First-principles data

crystal & case & theory & remark & result \\
\hline
B interstitial at the coincidence-site-lattice interface between tetragonal WSi2(110) and Ti-terminated TiN(111) & interfacial solute density of one atom per 0.71 nm², 4:9 surface cells in coincidence at 0.2°, TiN side strained by 1.2% and 0.4% & r²SCAN & not checked against measurements; an idealized interface, with no sites tried inside the TiN & segregation energy from an interstitial site in bulk WSi2 (negative if bound) (most stable site) -2.19 eV \\
interstitial B at the coincidence interface of tetragonal WSi2(110) with Ta-terminated WC-type TaN(0001) & most stable interstitial site, one solute atom per 0.71 nm², matched at 4:9 surface cells, rotated by 0.2°, TaN strained by 3.1% and 2.3% & r²SCAN & not checked against measurements; an idealized interface, with no sites tried inside the TaN & segregation energy from an interstitial site in bulk WSi2 (negative if bound) -2.45 eV \\